Computed values

| Crystal | Symmetry | Case | Functional | Result |
|---|---|---|---|---|
| La3FeO6 | Cmc21, No. 36 | - | LC-ωPBE | onset of strong absorption (10 per μm) 10.64 eV; reflectance at 589 nm 6.698 %; refractive index at 589 nm 1.698; extinction coefficient at 589 nm 0.000; refractive index at 193 nm 1.791; extinction coefficient at 193 nm 0.000 |
| Ca4SbSe2Cl | I4/mmm, No. 139 | at the lattice parameters of Ca4AsSe2Cl | DFT-PBEsol | theoretical band gap 0.94 eV |
| C10H8Br2Cl2N2Pd | P-1, No. 2 | external pressure of 0.5 GPa | r2SCAN+D3(BJ) | longest distance from H to its first shell of neighbours 1.080 Å; change in volume -3.818 % |
| FeAg8 | I4/mmm, No. 139 | - | OFR2 | net magnetic moment 0.33 μB per atom |